DFT results

compound  space group  case  theory  remark  result
Mg$_2$YAg  F-43m  point defect Y$_{Mg}^{×}$ (next to 4 Mg and 4 Y), simulation box of 32 atoms  hybrid DFT (HSE06)  -  DOS near E$_F$ (about ±0.4 eV) 0.426 states/eV per atom
Pd5Au6  C2/m  -  DFT (PBEsol)  -  DOS near E$_F$ (about ±0.4 eV) 0.810 states/eV per atom
RhCu2  P-3m1  Ag substituting for Rh, 1 in 9  vdW-DF  -  DOS near E$_F$ (about ±0.4 eV) 0.687 states/eV per atom
CuGa$_5$  I4/mcm  point defect Cu$_{i}^{×}$, simulation box of 24 atoms  DFT-LDA  -  DOS near E$_F$ (about ±0.4 eV) 0.328 states/eV per atom
La$_5$Rh$_2$In  Fmmm  point defect Pd$_{Rh}$, 1-in-8 replacement  DFT (PBEsol)  -  DOS near E$_F$ (about ±0.4 eV) 1.055 states/eV per atom
AuPb$_3$  I-42m  -  HSE12s  -  DOS near E$_F$ (about ±0.4 eV) 0.420 states/eV per atom
L10 AuCu  P4/mmm  In substituting for Cu, 1 in 16  DFT (PBEsol)  doubtful: it relaxed to a cell whose proportions differ from the given one's by over 8%  DOS near E$_F$ (about ±0.4 eV) 0.304 states/eV per atom
Sr2CaRuO6  Fm-3m  -  r2SCAN+D3(BJ)  not the ground state  DOS near E$_F$ (about ±0.4 eV) 0.305 states/eV per atom; DOS spin polarization near E$_F$ 95.71 %; largest local magnetic moment (spin contribution) 1.211 Bohr magnetons